DFT results

Q: What does DFT-LDA give for Lu2Sc4WN8 (C2/m)?
A: The volume is 11.8 Å³ per atom.

Q: What does r2SCAN+rVV10 give for Nb3Sb4Te3 (Im-3m, #229)?
A: The volume is 23.9 Å³ per atom.

Task: estimate the r²SCAN result for GeIr2O6 (Pmma, #51).
Answer: volume 10.2 Å³ per atom

Task: estimate the r²SCAN result for Ta3Se4 (P63/m).
Answer: volume 21.7 Å³ per atom